First-principles data

4H-SiC in P63mc, pair made of Sc on the Si site and a C vacancy (Sc_Si–V_C), 4H polytype, charge -2, spin 1/2, on the hexagonal site of C and the quasi-cubic site of Si, about Cs symmetry, nucleus: Sc with 4 C at 2.18 to 2.95 Å, part of the defect and with the most spin | PBEsol on HSE06 geometries | Voronoi atomic spin population ρ 0.199 electrons
monoclinic HfO2, pair made of C on the O site and Sc on the Hf site (C_O–Sc_Hf), charge +2, spin 1/2, on the O site with 3 Hf at a mean 2.08 Å, about C1 symmetry, nucleus: Hf with 6 O at 2.07 to 2.20 Å and 1 C at 2.29 Å, 2.29 Å from the atom with the most spin | HSE06 hybrid DFT | Voronoi atomic spin population ρ 0.100 electrons | atomic s spin population ρ_s (PAW sphere) 0.001 electrons | atomic p spin population ρ_p (PAW sphere) 0.006 electrons | d-projected spin magnetization within the atom's PAW sphere 0.085 electrons